Simulation summary

Q: What does ωB97M-V with measured sublimation enthalpies and rev-vdW-DF2's formation energy of the solid give for the reaction Ir(acac)3(g) + AlI3(g) + 21/2 H2(g) → IrAl(s) + 15/2 C2H4(g) + 3/2 I2(g) + 6 H2O(g) (acac: acetylacetonate) (remark: this method missed its lab check)?
A: The enthalpy of reaction at 298 K is 1.35 eV.

Q: What does transition-state theory on rev-vdW-DF2//r2SCAN+rVV10 give for the reaction C6H9* + H2O → hexyne + OH* at a full inhibitor layer of 3-hexyne (bound by hexyne → C6H9* + ½ H2; 2.7 per nm²) on bare Cu(111) (1.48 nm² cell, gas at 10 Pa) (remark: r2SCAN+rVV10 missed its lab check on layers' densities and losses; a higher saddle may lie on the way)?
A: The E$_{a}$(from adsorbed state, 250 °C) in the Arrhenius rate law is 0.50 eV, the log10[k(250 °C)/s⁻¹] for the adsorbed precursor state reacting is 5.8, the log10 of the back-reaction rate constant in s⁻¹ at 250 °C is 4.2 and the log10 of the reaction probability per impingement at T = 250 °C is -6.8.

Task: estimate the PBEsol ΔSCF on r2SCAN+rVV10 geometries result for a Cl atom (in CH3AlCl; bonded to Al) of reacted AlMe2Cl (split into CH3AlCl (on Ir and O) and CH3 (on O)) on p(2×2)-O/Ir(111) (0.25 ML, fcc hollow) (coverage 0.98 × 10¹⁴ cm⁻²) (remark: its lab check passed, but had no case like this; other products may be lower).
Answer: BE(Cl 2p3/2) relative to the Fermi edge with single-line experimental calibration 198.46 eV

Task: estimate the binary-encounter-Bethe (BEB) theory on Hartree-Fock orbitals with an ωB97M-V threshold result for gaseous GaMe(O2CH) (name: (formato)(methyl)gallium) (remark: not checked against measurements).
Answer: electron-impact ionisation rate coefficient for Maxwellian electrons at kT = 2 eV 3.4e-16 m³/s, electron-impact ionisation rate coefficient for Maxwellian electrons at kT = 3 eV 2.1e-15 m³/s, electron-impact ionisation rate coefficient for Maxwellian electrons at kT = 5 eV 1.2e-14 m³/s and electron-impact ionisation rate coefficient for Maxwellian electrons at kT = 10 eV 6.4e-14 m³/s

Task: estimate the HSE06-D3(BJ) on r2SCAN+rVV10 geometries result for an antiparallel bilayer of boron phosphide on WS2 in AbA Cb stacking (stacking written from the bottom layer up, anion sites capitalized, lattice mismatch fully accommodated by strain) (remark: not checked against measurements).
Answer: electrostatic potential difference (vacuum above minus vacuum below) 178.0 mV

Q: What does PBEsol on r2SCAN geometries give for one Ba interstitial in carbon-doped oxide (SiCOH) with one in four bridges being CH$_{2}$ (net charge +2, Fermi energy at midgap, cell average over ground-state sites) (remark: not checked against measurements; the glass is a bond-switching model)?
A: The E$_{sol}$ vs. bulk Ba is -1.10 eV and the solution energy relative to an isolated Ba atom is -3.22 eV.

Q: What does RPBE on r2SCAN+rVV10 geometries give for lone Cu atom on a substrate-free pristine 1H-WSe$_{2}$ single layer (remark: the same calculation in r2SCAN+rVV10 missed its lab check)?
A: The maximum binding energy over all sites, relative to the free atom (positive = bound) is 0.45 eV and the penetration transition-state energy vs. free atom is 2.22 eV.

Q: What does r2SCAN+rVV10 give for the (010) 180° DW in polar Pca21-phase Hf$_{0.821}$Ce$_{0.179}$O$_{2}$ (tetragonal component switched, polar layers matched across the boundary, locally orthorhombic Pbca, one sample of random alloy disorder on 168 sites)?
A: The average bond length of Hf in the domain interior is 2.153 angstrom, the average bond length of Ce in the domain interior is 2.291 angstrom and the mean bond length of Hf at the wall is 2.149 angstrom.

Q: What does r2SCAN-D4//PBE0-D3(BJ) give for the gas-phase reaction SiH2F2 → SiHF + HF (remark: the same calculation in ωB97M-V missed its lab check on main-group barriers; the saddle lies below the separated products)?
A: The activation enthalpy of an individual reaction step at 298 K is 358.4 kJ mol⁻¹.

Q: What does HSE06 on r2SCAN+rVV10 geometries give for polar orthorhombic (Pca21) HfO2 with La on 6.25% of the cation sites, Al on 6.25% of the cation sites and compensating vacancies on 3.12% of the O sites (stress-free, one quasi-random Hf28La2Al2O62 cell) (remark: not checked against measurements; the polar phase is strongly distorted)?
A: The calculated E$_{gap}$ (counting any defect levels) is 5.27 eV.

Task: estimate the ωB97M-V//ωB97X-D3(BJ) result for gaseous MnS2 (name: manganese disulfide) (remark: spin-contaminated).
Answer: positive-ion energy change on relaxing from the neutral's geometry (ion undergoes rearrangement) -1.32 eV and ΔE$_{relax}$ (anion, neutral geometry → anion geometry) -0.03 eV

Q: What does CCSD(T)//ωB97X-D3(BJ) give for NH$_{2}$⁻ formation from gaseous Ti(NH$_{2}$)$_{2}$ by electron-induced ion-pair dissociation, leaving Ti(NH$_{2}$)⁺ (remark: not checked against measurements)?
A: The thermochemical threshold at 0 K is 9.77 eV.

Q: What does r2SCAN ΔSCF on r2SCAN+rVV10 geometries give for a Cl atom (in C2H6ClSi; bonded to Si, and to Ni of the surface) of reacted SiMe2Cl2 (split into C2H6ClSi (on Ni and Si) and Cl (on Si)) on clean NiSi(010) surface (indexed in Pnma with b as the shortest axis) (coverage 0.89 × 10¹⁴ cm⁻²) (remark: not checked against measurements; the thin slab distorts; the surface is metastable, as it has a lower form; other products may be lower)?
A: The core-level Cl 2p3/2 binding-energy shift (relative to Cl bonded to Si in gaseous SiMe2Cl2, after adding the adsorbate-free surface's work function) is -1.71 eV, the initial-state part of the Cl 2p3/2 shift (relative to Cl bonded to Si in gaseous SiMe2Cl2, after adding the adsorbate-free surface's work function) is 0.76 eV and the final-state (screening) part of the Cl 2p3/2 shift (relative to Cl bonded to Si in gaseous SiMe2Cl2, after adding the adsorbate-free surface's work function) is -2.47 eV.

Task: estimate the r2SCAN+rVV10//rev-vdW-DF2 result for SiFCH3(ads) → SiCH3(ads) + F(ads) on Si-terminated RhSi(011) (MnP type, axes b < a < c) (remark: not checked against measurements).
Answer: ΔE$_{rxn}$ (species adsorbed separately) 0.02 eV

Q: What does r2SCAN with HSE06 band edges give for Pd incorporated on the Si sublattice (PdSi) in alpha-quartz silicon dioxide (P3$_{2}$21, no. 154) (dopant-favourable growth limit, (Δμ_Pd, Δμ_Si) = (-0.08, -6.86) eV with respect to the elements) (remark: not converged with the cell's size; not checked against measurements)?
A: The formation energy E$_{f}$ of the defect with charge +2 for a Fermi level at the top of the valence band is 3.39 eV, the formation energy E$_{f}$ of the defect with charge +1 for a Fermi level at the top of the valence band is 3.52 eV, the formation energy E$_{f}$ of the defect with charge 0 for a Fermi level at the top of the valence band is 4.89 eV, the formation energy E$_{f}$ of the defect with charge -1 for a Fermi level at the top of the valence band is 8.00 eV, the formation energy E$_{f}$ of the defect with charge -2 for a Fermi level at the top of the valence band is 13.41 eV and the formation energy with the Fermi level at midgap is 4.11 eV.

Q: What does ωB97M-V//ωB97X-D3(BJ) give for the gas-phase ion-pair formation e⁻ + Hf(NMe2)3(OiPr) → Hf(NMe2)3⁺ + OiPr⁻ + e⁻ (remark: not checked against measurements)?
A: The thermochemical threshold at 0 K is 8.93 eV.

Q: What does optB86b-vdW on r2SCAN geometries give for Co incorporated on the Si sublattice (CoSi) in hexagonal titanium silicocarbide (Ti$_{3}$SiC$_{2}$) (P6$_{3}$/mmc, no. 194)?
A: The Co site moment, m(Co) is 0.0 Bohr magnetons.

Task: estimate the DFT-r2SCAN result for an H on metal at an O vacancy holding one H (charge -1; with two electrons trapped on metals) in InGaZnO$_{4}$ (amorphous, low density, 4.75 g/cm³) (remark: such values missed their lab check, which had only other elements; a learned potential made the glass; some sites may ionize in a larger cell; some sites aren't minima in HSE06; some sites include a lasting rearrangement of the glass; most sites are probably less stable than at charge +1).
Answer: magnitude of the ²H NQCC C_Q, 24-site average 0.071 MHz, smallest ²H NMR quadrupolar coupling magnitude C_Q in a set of 24 sites 0.045 MHz, max abs(C_Q) for ²H over 24 sites 0.098 MHz, ²H NQCC (C_Q) magnitude scatter (1σ, N = 24 sites) 0.013 MHz, size of the quadrupole coupling C_Q of ²H (mean over the 5 sites where it's bonded to 1 Ga) 0.074 MHz and size of the quadrupole coupling C_Q of ²H (mean over the 6 sites where it's bonded to 1 Ga and 1 Zn) 0.077 MHz

Q: What does a collision-limit estimate on PBE0-D3(BJ) give for the gas-phase reaction AlCl2(acac) → AlCl(acac) + Cl (acac: acetylacetonato) (remark: not checked against measurements)?
A: The log10 of an upper bound on the high-pressure rate constant in s⁻¹ at 200 °C is -39.3, the log10 of an upper bound on the high-pressure rate constant in s⁻¹ at 300 °C is -29.4 and the log10 of an upper bound on the high-pressure rate constant in s⁻¹ at 400 °C is -22.4.

Task: estimate the HSE06-D3(BJ)//r2SCAN+rVV10 result for the reaction Al* + 3 F* + 3 Ga(NMe2)3(g) → Al vacancy + Al(NMe2)3(g) + 3 GaF(NMe2)2(g) at a top Al atom (originally bonded to 3 F and 3 O) on fluorinated α-phase Al$_{2}$O$_{3}$(0001) with 10.2 F per square nanometre (surface: rebuilt, cell area: 1.37 nm²) (remark: r2SCAN+rVV10 missed its lab check on which materials etch; the starting site has a lower form; the surface has many rebuilt forms, and lower ones may exist).
Answer: net reaction energy per atom removed 5.47 eV

Q: What does r2SCAN+rVV10 give for the reaction Si-O + H2O → Si-OH + H-O of one molecule with one Si-O bond in CaMgSi$_{2}$O$_{6}$ in non-crystalline form (at one 1.62 Å bond picked as typical, with the attacked Si bonded to 4 O, and the leaving O to 1 Si and 2 Ca at angles of 94° and 108° to the bond, before the molecule comes) (remark: a learned potential made the glass)?
A: The net charge on the attacked Si by Bader partitioning is 3.20 e and the atoms-in-molecules (AIM) net charge of the leaving oxygen is -1.56 e.

Task: estimate the B2GP-PLYP-D3(BJ)//ωB97X-D3(BJ) result for the gas-phase ion-pair formation e⁻ + GeH2(vinyl) → GeH2⁻ + C2H3⁺ + e⁻ (remark: not checked against measurements).
Answer: thermochemical threshold at 0 K 10.16 eV

Q: What does DLPNO-CCSD(T)/CBS//B3LYP-D4 plus ωB97M-V/SMD solvation give for the wet-etch step in which HF in water breaks the Si-O bond of the SiO$_{2}$ cluster model Si(OH)$_{3}$-OSiH$_{3}$ (1 M etchant, 3 more waters treated explicitly, associative channel) (remark: this method missed its lab check; in ωB97M-V/SMD it lies below a neighboring minimum, so is no barrier from that side)?
A: The free energy of the hydrogen-transfer transition state TS2 with respect to the isolated reactants at 25 °C is 47.7 kJ mol⁻¹ and the relative Gibbs energy of TS3 (Si-O scission, 25 °C, separated reactants = 0) is 41.5 kJ mol⁻¹.

Q: What does CCSD(T)//PBE0-D3(BJ) give for the gas-phase reaction Ni(tmeda)Cl2 → NiCl2 + tmeda (tmeda: tetramethylethylenediamine) (remark: not checked against measurements; the program warned about an electronic state)?
A: The ΔH$_{r}$(T = 298 K) is 273.7 kJ mol⁻¹.